PET-OMAD, quasi-harmonic to first order (on a structure that the potential relaxed and DFT didn't) run on NaNbSe2 (space group P63/mmc) finished: MLIP-predicted CLTE at T = 300 K, averaged over the three axes = 13.3 ppm/K, Grüneisen γ (300 K, ML potential) = 1.29, lattice thermal expansion coefficient (1/a)(da/dT) at 300 K with an ML potential = 7.4 ppm/K, linear thermal expansion coefficient along the b axis at 300 K from a machine-learned potential = 7.4 ppm/K, axial thermal expansivity (1/c)(dc/dT) at 300 K from an ML potential = 25.1 ppm/K
HSE06 hybrid DFT run on TlLiO (space group Pmmn) finished: calculated min. direct gap = 1.61 eV
Boltzmann equation in PET-MAD, on a structure that the potential relaxed and DFT didn't run on TiAg₂Rb₂Se₄ (space group P4₂/mcm), temperature: 300 finished: directionally averaged lattice contribution to the thermal conductivity at 300 K (MLFF + BTE) = 0.68 W/(m K), κL along the highest-κL direction (BTE, MLIP, 300 K) = 0.80 W/(m K), lattice contribution to the thermal conductivity at 300 K, minimized over direction (Boltzmann equation, ML interatomic potential) = 0.45 W/(m K), ratio of κL along the most conductive direction to that along the least conductive at 300 K (Boltzmann transport, ML interatomic potential) = 1.76, direction-averaged LTC in the isotopically pure limit at 300 K (MLP-based phonon BTE) = 0.71 W/(m K), mode-averaged relative phonon linewidth ⟨Γ/ω⟩ (MLFF + BTE, 300 K) = 4.5 %
r²SCAN+rVV10 run on B₂SO₆ (space group C2) finished: density = 2.52 g/cm3, E_compound − E_competing phases = 29 meV/atom, cohesive energy Ec = 5.62 eV atom⁻¹
HSE06 hybrid DFT run on Bi₂ZnSrRb₂ (space group I4̄m2) finished: E_form = -0.37 eV atom⁻¹
a calculation of effective masses (r²SCAN on HSE06's structure, without spin-orbit coupling) run on Mg₃CaGeN₄ (space group Cm) finished: ⟨mh*⟩ (r²SCAN) = 1.21 m_0, electron effective mass for density of states calculations = 0.27 m_0, smallest principal value of the conduction-band effective mass tensor = 0.21 m_0, heaviest principal electron mass = 0.38 m_0, energy of the next band above the CBM at the same k-point, relative to the CBM = 2.48 eV, DOS effective mass md* for holes = 3.56 m_0
r2SCAN meta-GGA run on Hg₂MgCa (space group Fm3̄m) finished: solar absorption efficiency of a flat surface = 17 %, localised surface plasmon Q factor (−ε1/ε2) for 555 nm light = 2.89, reflectance at 555 nm = 84 %, visible light transmittance of a film 10 nm thick = 46 %, difference in reflectivity between polarization directions at a wavelength of 555 nm = 0 points, ratio of the second-largest to the largest principal plasma energy = 1
r²SCAN+rVV10 run on CeCl₂F₆ (space group C2) finished: electric field gradient Vzz at the Cl site = 78.17 10²¹ V/m², asymmetry parameter of the electric field gradient at the chlorine site = 0.01, ν_NQR(³⁵Cl) = 77.21 MHz, ³⁵Cl quadrupolar coupling constant CQ = 154.42 MHz
r²SCAN+rVV10 run on LiNa₅B₂P₄ (space group P1̄) finished: density = 1.76 g/cm3, E_compound − E_competing phases = 36 meV/atom, cohesive energy Ec = 3.32 eV atom⁻¹
r²SCAN+rVV10 run on Cs₆S₃Br₇ (space group P2) finished: E_form = -1.53 eV atom⁻¹
r²SCAN+rVV10 run on PdAgCs₂I₅ (space group Pmm2) finished: magnetization M = 0.00 μB/atom
r2SCAN meta-GGA run on La₃Ca₂Ge₃ (space group P6₃/mcm) finished: E_form = -0.84 eV atom⁻¹